ceria (CeO$_{2}$), interstitial lithium, using elemental reference phases for the atomic chemical potentials by rev-vdW-DF2 with HSE06 band edges (remark: a lower state may be missing; not checked against measurements) → ΔH$_{f}$ (E$_{F}$ = E$_{VBM}$ + E$_{g}$/2) -1.24 eV, stable charge state q at midgap E$_{F}$ 1 e
alpha-Si3N4 (P31c), As on N's site, on the 6c site with 3 Si neighbours at a mean 1.73 Å, with the pure elements as reservoirs by DFT-HSE06 (remark: not checked against measurements) → ΔH$_{f}$ (E$_{F}$ = E$_{VBM}$ + E$_{g}$/2) 5.94 eV, stable charge state q at midgap E$_{F}$ 0.00 e, formation energy at the VBM for charge state +2 3.75 eV, formation energy at the VBM for charge state +1 4.72 eV, formation energy at the VBM for charge state 0 5.94 eV, formation energy at the VBM for charge state -2 15.73 eV